Ba3Se2Te (P-3m1) by DFT (r2SCAN) -> lowest optical phonon frequency at Γ (imaginary shown as negative) 57.16 cm-1, mean κ_lat (T = 300 K) 4.644 W/m-K, basal-plane (⊥ c) lattice thermal conductivity at T = 300 K 4.489 W/m-K, κL along the c axis at 300 K 4.953 W/m-K, average lattice thermal conductivity of the isotopically pure crystal at 300 K 4.731 W/m-K